- tetragonal Sm2CoGa8 (P4/mmm): DFT-r2SCAN ρ × λ (worst axis) 32.3 ×10⁻¹⁶ Ω m²
- PtAgZn2 (Fm-3m): DFT-r2SCAN DOS at the Fermi level (SOC included) 0.29 per eV per atom
- tetragonal K2Sc2Bi2S (I4/mmm): r²SCAN+rVV10 electronic DOS at the Fermi energy 0.18 per eV per atom
- IrZnBi (I4/mmm): DFT-r2SCAN nearest-neighbour Ir–Zn distance 2.55 Å, nearest-neighbour Ir–Bi distance 2.89 Å